Computed values

1. dehydrated a-SiO2 (1.4 free OH nm⁻², strained and exposed Si), reaction [C4H9S]* + MoO2Cl2 → Cl* + [C4H9S]MoO2Cl at a full inhibitor layer of butanethiol (bound by BuSH → C4H9S* + H*; 0.7 per nm²), 1.45 nm² cell: r2SCAN+rVV10 (remark: not checked against measurements; one patch of a glass that a learned potential made; the slab has a lower form) transition-state energy (relative to the separated reactants) 0.31 eV, activation barrier (from the adsorbed state) 1.04 eV, reaction energy (from the separated reactants to the adsorbed products) -0.63 eV, reaction energy (from the separated reactants to the separated products) 0.18 eV
2. Zn and Ta co-doped wurtzite AlN (25% and 12.5% of cation sites, respectively), stress-free, one quasi-random Al30Zn12Ta6N48 cell: DFT-PBEsol (remark: not checked against measurements) lattice constant a 3.192 Å, lattice constant c 5.078 Å